Computed values

When holes in Sr3TeSe2 in P-3m1 is calculated with HSE06 with spin–orbit coupling, the S at carrier concentration 1e+18 cm⁻³ and T = 300 K is 427 μV/K, the S at carrier concentration 1e+19 cm⁻³ and T = 300 K is 237 μV/K, the S at carrier concentration 1e+20 cm⁻³ and T = 300 K is 91 μV/K and the S at carrier concentration 1e+21 cm⁻³ and T = 300 K is 29 μV/K. We ran HSE06 with spin–orbit coupling on conduction electrons in Bi<sub>2</sub>SO<sub>10</sub>Te<sub>2</sub> in C2/c and found that its S at carrier concentration 1e+18 cm⁻³ and T = 300 K is -662 μV/K, its S at carrier concentration 1e+19 cm⁻³ and T = 300 K is -464 μV/K, its S at carrier concentration 1e+20 cm⁻³ and T = 300 K is -270 μV/K and its S at carrier concentration 1e+21 cm⁻³ and T = 300 K is -102 μV/K. We ran r2SCAN with spin–orbit coupling on valence-band holes in beta-WP<sub>2</sub> (remark: The undoped crystal's own electrons and holes change the coefficient by 10 μV/K or more up to 10²¹ per cm³ at 300 K, up to 10²¹ at 600 K and up to 10²¹ at 900 K, and the second set's often at heavier doping and lower temperature too. Those values hang on the overlap, and on giving electrons and holes the same relaxation time. r2SCAN can close a real gap. HSE06 gives these bands no gap) and found that its S at carrier concentration 1e+18 cm⁻³ and T = 300 K is 2 μV/K, its S at carrier concentration 1e+19 cm⁻³ and T = 300 K is 2 μV/K, its S at carrier concentration 1e+20 cm⁻³ and T = 300 K is 2 μV/K and its S at carrier concentration 1e+21 cm⁻³ and T = 300 K is 1 μV/K. When conduction electrons in Ga<sub>2</sub>Ca<sub>3</sub>Ge<sub>4</sub>O<sub>14</sub> in C2 is calculated with HSE06 with spin–orbit coupling, the S at carrier concentration 1e+18 cm⁻³ and T = 300 K is -371 μV/K, the S at carrier concentration 1e+19 cm⁻³ and T = 300 K is -183 μV/K and the S at carrier concentration 1e+20 cm⁻³ and T = 300 K is -54 μV/K. When valence-band holes in W<sub>2</sub>Bi<sub>3</sub>SbO<sub>12</sub> in P1 is calculated with r2SCAN with spin–orbit coupling, the S at carrier concentration 1e+18 cm⁻³ and T = 300 K is 666 μV/K, the S at carrier concentration 1e+19 cm⁻³ and T = 300 K is 468 μV/K, the S at carrier concentration 1e+20 cm⁻³ and T = 300 K is 271 μV/K and the S at carrier concentration 1e+21 cm⁻³ and T = 300 K is 86 μV/K. We ran r2SCAN with spin–orbit coupling on electrons in LiSrAs in Pnma and found that its S at carrier concentration 1e+18 cm⁻³ and T = 300 K is -450 μV/K, its S at carrier concentration 1e+19 cm⁻³ and T = 300 K is -259 μV/K, its S at carrier concentration 1e+20 cm⁻³ and T = 300 K is -123 μV/K and its S at carrier concentration 1e+21 cm⁻³ and T = 300 K is -48 μV/K. We ran r2SCAN with spin–orbit coupling on holes in HfP2O7 in Pa-3 (remark: The holes are so heavy that they may hop rather than move in bands, which the calculation assumes) and found that its S at carrier concentration 1e+18 cm⁻³ and T = 300 K is 781 μV/K, its S at carrier concentration 1e+19 cm⁻³ and T = 300 K is 583 μV/K, its S at carrier concentration 1e+20 cm⁻³ and T = 300 K is 384 μV/K and its S at carrier concentration 1e+21 cm⁻³ and T = 300 K is 182 μV/K. We ran HSE06 with spin–orbit coupling on electrons in HgZnTe2 in Pmn21 and found that its S at carrier concentration 1e+18 cm⁻³ and T = 300 K is -166 μV/K and its S at carrier concentration 1e+19 cm⁻³ and T = 300 K is -52 μV/K. We ran r2SCAN with spin–orbit coupling on holes in MgBe2As2 in P-3m1 (remark: The undoped crystal's own electrons and holes change the coefficient by 10 μV/K or more up to 10¹⁸ per cm³ at 900 K, and the second set's often at heavier doping and lower temperature too. Those values hang on the gap, and on giving electrons and holes the same relaxation time. r2SCAN usually makes a gap too narrow. HSE06 gives these bands a gap of 0.84 eV) and found that its S at carrier concentration 1e+18 cm⁻³ and T = 300 K is 388 μV/K, its S at carrier concentration 1e+19 cm⁻³ and T = 300 K is 204 μV/K, its S at carrier concentration 1e+20 cm⁻³ and T = 300 K is 88 μV/K and its S at carrier concentration 1e+21 cm⁻³ and T = 300 K is 32 μV/K. When valence-band holes in Sr<sub>2</sub>O<sub>2</sub>F<sub>2</sub> in C2/m is calculated with HSE06 with spin–orbit coupling, the S at carrier concentration 1e+18 cm⁻³ and T = 300 K is 655 μV/K, the S at carrier concentration 1e+19 cm⁻³ and T = 300 K is 457 μV/K, the S at carrier concentration 1e+20 cm⁻³ and T = 300 K is 259 μV/K and the S at carrier concentration 1e+21 cm⁻³ and T = 300 K is 72 μV/K. We ran r2SCAN with spin–orbit coupling on valence-band holes in In<sub>5</sub>Bi<sub>3</sub>S<sub>12</sub> in C2/m and found that its S at carrier concentration 1e+18 cm⁻³ and T = 300 K is 613 μV/K, its S at carrier concentration 1e+19 cm⁻³ and T = 300 K is 416 μV/K, its S at carrier concentration 1e+20 cm⁻³ and T = 300 K is 224 μV/K and its S at carrier concentration 1e+21 cm⁻³ and T = 300 K is 54 μV/K. When holes in La4Te3S4 in C2/m is calculated with HSE06 with spin–orbit coupling, the S at carrier concentration 1e+18 cm⁻³ and T = 300 K is 616 μV/K, the S at carrier concentration 1e+19 cm⁻³ and T = 300 K is 418 μV/K, the S at carrier concentration 1e+20 cm⁻³ and T = 300 K is 225 μV/K and the S at carrier concentration 1e+21 cm⁻³ and T = 300 K is 57 μV/K. When valence-band holes in CsIOF<sub>4</sub> in Pnma is calculated with r2SCAN with spin–orbit coupling (remark: The holes are so heavy that they may hop rather than move in bands, which the calculation assumes), the S at carrier concentration 1e+18 cm⁻³ and T = 300 K is 782 μV/K, the S at carrier concentration 1e+19 cm⁻³ and T = 300 K is 584 μV/K, the S at carrier concentration 1e+20 cm⁻³ and T = 300 K is 386 μV/K and the S at carrier concentration 1e+21 cm⁻³ and T = 300 K is 188 μV/K. When conduction electrons in Ta<sub>4</sub>Li<sub>2</sub>O<sub>11</sub> in R-3c is calculated with HSE06 with spin–orbit coupling, the S at carrier concentration 1e+18 cm⁻³ and T = 300 K is -643 μV/K, the S at carrier concentration 1e+19 cm⁻³ and T = 300 K is -445 μV/K, the S at carrier concentration 1e+20 cm⁻³ and T = 300 K is -251 μV/K and the S at carrier concentration 1e+21 cm⁻³ and T = 300 K is -77 μV/K. We ran r2SCAN with spin–orbit coupling on conduction electrons in trirutile TiLi<sub>2</sub>F<sub>6</sub> (remark: The electrons are so heavy that they may hop rather than move in bands, which the calculation assumes) and found that its S at carrier concentration 1e+18 cm⁻³ and T = 300 K is -870 μV/K, its S at carrier concentration 1e+19 cm⁻³ and T = 300 K is -671 μV/K, its S at carrier concentration 1e+20 cm⁻³ and T = 300 K is -473 μV/K and its S at carrier concentration 1e+21 cm⁻³ and T = 300 K is -275 μV/K. When valence-band holes in CaBaSiS<sub>4</sub> in P2<sub>1</sub>/m is calculated with r2SCAN with spin–orbit coupling, the S at carrier concentration 1e+18 cm⁻³ and T = 300 K is 582 μV/K, the S at carrier concentration 1e+19 cm⁻³ and T = 300 K is 385 μV/K, the S at carrier concentration 1e+20 cm⁻³ and T = 300 K is 203 μV/K and the S at carrier concentration 1e+21 cm⁻³ and T = 300 K is 57 μV/K.